Calculated properties

We ran r2SCAN+rVV10 on the reaction O-SiH(NMe2)2* + glycol → O-SiH(NMe2)(OCH2CH2OH)* + HNMe2 (co-reactant's ligand exchange; following O-H* + SiH(NMe2)3 → O-SiH(NMe2)2* + HNMe2; the grafted Si is bonded to one O of the surface) on hydroxylated α-cristobalite SiO2(101) (single silanols, 4.9 OH/nm²) (1.63 nm² cell) (remark: this method missed its lab check on barriers) and found that its E_a (from the adsorbed state) is 0.83 eV, its E(TS) − E(separated reactants) is -0.26 eV and its transition-state energy relative to the adsorbed products is 1.13 eV.
We ran HSE06-D3(BJ)//r2SCAN+rVV10 with a CCSD(T) cluster correction on the etch step (*Si)3SiBr + Cl(g) → Si-Cl-Si, with the radical bridging the two atoms whose bond has parted (Cl• breaking the Si-Si back bond) on Si(111) terminated with one Br per outermost Si atom (1.15 nm² cell) (remark: this method missed its lab check on barriers; a higher saddle may lie on the way; a lower path may exist; any barrier to the etchant's arrival is left out; semilocal DFT tends to lower or remove radicals' barriers; the gas has taken charge in one state, which semilocal DFT tends to put too low; the saddle covers only a later part of the step) and found that its intrinsic activation energy (relative to the adsorbed reactant) is 1.07 eV.
We ran r2SCAN+rVV10 on the ligand transfer F* + B(CH3)3 → CH3* + BF(CH3)2, which hands CH3 to a top Al atom (originally bonded to 2 O and 2 F) on surface-fluorinated α-Al2O3(0001), 10.2 F nm⁻² (1.37 nm² cell) (remark: this method missed its lab check on barriers; the starting site has a lower form) and found that its intrinsic activation energy (relative to the adsorbed reactant) is 0.38 eV, its energy of the TS referenced to the separated reactants is -0.02 eV and its E_TS − E_products(ads) is 0.20 eV.
When the etch step (*N)2(*NH)SiH + HF(g) + NH3(g) → (*N)(*NH)SiHF + *NH + NH3(g) (HF breaking the Si-N back bond (to *N), with NH3 as the proton's relay) on β-Si3N4(0001) with 6.0 Si-H and 6.0 NH per 100 Å² (1.50 nm² cell) is calculated with HSE06-D3(BJ)//r2SCAN+rVV10 (remark: r2SCAN+rVV10 missed its lab check on barriers), the energy barrier from the adsorbed reactants to the transition state is 1.16 eV, the ΔE‡ measured from the separated reactants is 0.07 eV and the transition-state energy relative to the adsorbed products is 0.33 eV.